tetragonal Mg₄O₂₄V₆Zn₅ (space group #82), temperature: 300
functional: HSE06
lattice thermal conductivity along the c axis at room temperature (BTE, HSE06): 0.86 W/m-K

tetragonal Ge₂Li₃Pt (space group #141)
functional: linear response in PBEsol
total EPC strength: 0.48

CdIr2Se4 (space group C2/m)
functional: r²SCAN
crystallographic density D_x: 8.86 g/cm^3
energy relative to the most stable decomposition products: 121 meV/atom
cohesive energy E_c: 4.00 eV per atom

tetragonal HgIn (space group #109)
functional: r2SCAN, from the optical spectrum
intraband plasma energy ħω_p: 7.61 eV

hexagonal B₆TiZr₂ (space group #191)
functional: phonons alone in r2SCAN, at 300 K
electron mean free path λ at room temperature (r2SCAN, with any SOC correction): 40.2 nm
intrinsic (phonon-limited) resistivity ρ at room temperature: 6.43 uOhm cm

rhombohedral Mg₄S₄SeZn (space group #160)
functional: HSE06
calculated minimum vertical gap between the valence and conduction bands: 3.25 eV
calculated E_g (with SOC): 3.11 eV
crystallographic density D_x: 2.69 g/cm^3
energy relative to the most stable decomposition products: 22 meV/atom

MgCN2 (space group I-42d)
functional: r2SCAN+rVV10
shear modulus: 140 GPa
Young's modulus E: 354 GPa

monoclinic SSe₂Zr (space group #11)
functional: vdW-DF-cx
calculated bandgap: 0.30 eV

triclinic MnO₃Tl₃ (space group #2)
functional: r2SCAN+U
calculated bandgap: 1.37 eV

tetragonal AgCu₂Se₄V (space group #111)
functional: r²SCAN
heat of formation: -0.52 eV per atom

Cs8TlPb6BiO12 (space group P1)
functional: HSE06
magnetization M: 0.00 μ_B/atom

orthorhombic boron trioxide (space group #43)
functional: HSE06
calculated minimum vertical gap between the valence and conduction bands: 7.95 eV
crystallographic density D_x: 1.75 g/cm^3
energy relative to the most stable decomposition products: 21 meV/atom
experimental value: B2O3 (amorphous): density = 1.85 g/cm³ (annealed glass)

PdO2 (space group Pbcn)
functional: r2SCAN+rVV10
mean atomic volume: 10.8 Å³ per atom

tetragonal CdGe₂P₄Zn (space group #82)
functional: HSE06+D3
mean atomic volume: 20.5 Å³ per atom

cubic BiCu₇O₁₂ (space group #204)
functional: Meep, on r2SCAN+U with the gap of HSE06
extinction ratio of the wire grid at 248 nm: 20.3 dB
WGP transmission T (λ = 248 nm): 43 %

TiNbVO6 (space group P21)
functional: HSE06
calculated bandgap: 2.22 eV